Simulation summary

Task: estimate the optB88-vdW//rev-vdW-DF2 result for HCO* dissociation to CO* + H* on Si-terminated IrSi(011) (cell axes ordered b < a < c) (remark: the same calculation in rev-vdW-DF2 missed its lab check).
Answer: reaction barrier measured from the adsorbed reactant 0.97 eV

Task: estimate the r2SCAN-D4/SMD//B3LYP-D4 result for the reaction in which water breaks the Si-F bond of aqueous SiH3-F (in neat water with 3 additional explicit waters, associative route) (remark: this method missed its lab check).
Answer: ΔG of the reactant complex vs. separated reactants (25 °C) 19.6 kJ mol⁻¹, relative free energy ΔG of the adduct IM1 at 25 °C (separated reactants taken as zero) 17.1 kJ mol⁻¹, ΔG(IM2) relative to isolated reactants (adduct, T = 25 °C) 50.7 kJ mol⁻¹ and Gibbs free energy change from the separated reactants to the product complex at 25 °C 19.0 kJ mol⁻¹

Q: What does transition-state theory on r2SCAN+rVV10 give for the reaction [C2H3O2]* + Hf(NMe2)4 → NMe2* + [C2H3O2]Hf(NMe2)3* (Hf(NMe2)4 = tetrakis(dimethylamido)hafnium) at a full inhibitor layer of acetic acid (bound by AcOH → C2H3O2* + ½ H2; 5.6 per nm²), less one molecule per cell, on pristine TiN(100) (10 Pa gas pressure, 1.78 nm² cell) (remark: not checked against measurements; with estimated vibrations)?
A: The log10 of the backward rate constant (s⁻¹) at 250 °C is 10.6.

Q: What does r2SCAN ΔSCF give for an O atom (neighbours Zn at 1.99 Å (which has 4 O), Zn at 2.00 Å (4 O), Ga at 2.06 Å (5 O), In at 2.25 Å (5 O); 2.3 Å from the defect) at an O vacancy (charge +2; the missing O was bonded to 1 In, 1 Ga and 2 Zn; nearest metals Zn at 1.8 Å, Zn at 1.8 Å, Ga at 2.7 Å, In at 3.0 Å and Zn at 3.0 Å) in amorphous InGaZnO4 (cooled at 3 K/ps) (remark: not checked against measurements; a learned potential made the glass; includes a lasting rearrangement of the glass; without the cell's charged background, about 0.2 eV higher per unit of positive charge)?
A: The O 1s core-level binding energy shift relative to the O average in the defect-free film is 0.44 eV.

Q: What does rev-vdW-DF2//r2SCAN+rVV10 give for benzaldehyde adsorbed on amorphous Al2O3 with 7.2 OH per nm² (adsorbed without dissociation, 0.90/nm²) (remark: not checked against measurements; one small patch, and a learned potential made the glass; the surface is metastable, as it has a lower form)?
A: The E_ads (negative for stable adsorption) is -1.08 eV.

Task: estimate the r2SCAN+rVV10 result for HF-adsorbed GaN(10-10) (surface density 6.1 HF nm⁻², no preadsorbed species) (surface unit cell of 0.99 nm²) (remark: from a provisional projection).
Answer: mean H-N ICOHP for added hydrogen bonded to 1 N -8.72 eV and mean ICOBI per H–N bond, added H with 1 N neighbours 0.83

Task: estimate the PBE0-D3(BJ)/SMD//B3LYP-D4 with 12 explicit outer waters result for the conversion of [TaO(OH)3(H2O)2] to [Ta(CH4N2O)(OH)5] in water with uptake of CH4N2O and release of H2O (ligand, in any protonation state: urea) (remark: not checked against measurements, and ωB97M-V/SMD's mean absolute error on binding constants is 1.8 log units).
Answer: log K at 25 °C 1.2

Q: What does rev-vdW-DF2 give for the elementary step NH2NH* → NH2* + NH* on the Mo/N termination of β-Mo2N(001) (remark: not checked against measurements)?
A: The reaction energy for separately adsorbed reactants and products is -1.83 eV.

Q: What does r2SCAN give for a Ga atom (bonded to 5 O; 2.44 Å from the defect) at an O vacancy (charge +2; the missing O was bonded to 3 Ga; nearest metals Ga at 1.9 Å, Ga at 1.9 Å, Ga at 2.4 Å, Zn at 2.7 Å and Zn at 3.1 Å) in amorphous indium gallium zinc oxide with an atomic ratio of In:Ga:Zn = 1:3:2 (remark: such values missed their lab check; a learned potential made the glass)?
A: The NQCC C_Q for Ga-71 is 20.5 MHz and the EFG tensor asymmetry is 0.33.

Q: What does a collision-limit estimate on PBE0-D3(BJ) with Lindemann falloff give for the gas-phase reaction Al(dmap)(CH3)2 → Al(CH3)2 + dmap (dmap: 1-dimethylamino-2-propoxide) (remark: not checked against measurements)?
A: The lg(k_upper / s⁻¹) at 300 °C, 100 Pa of N2 is -28.4.

Task: estimate the ωB97M-V without VV10//ωB97X-D3(BJ) result for gaseous SnCl2 (name: tin dichloride) (remark: not checked against measurements).
Answer: isotropic static electronic polarizability 10.4 Å3

Task: estimate the ωB97M-V//ωB97X-D3(BJ) result for the reaction VOF2⁺(g) → VF2(g) + O⁺(g) (remark: not checked against measurements).
Answer: fragmentation energy at 0 K 8.85 eV